First-principles data

| formula | symmetry | functional | formation energy [eV per atom] |
|---|---|---|---|
| Hf₅Ca₂O₁₂ | P1̄ | HSE06 | -3.52 |
| Mg₃CuO₄ | I4/mcm | r2SCAN+U | -2.47 |
| InHg₂AgS₄ | I4̄2m | r²SCAN | -0.39 |
| Ga₂MgS₄ | R3̄m | HSE06+D3 | -1.08 |
| MgSb | Pbca | r2SCAN+rVV10 | -0.37 |
| fergusonite LaNbO4 | C2/c | r²SCAN | -3.44 |
| BeCu₂SiSe₄ | I4̄ | r²SCAN | -0.51 |
| Ni₃CoSi₈ | R3̄m | r²SCAN | -0.39 |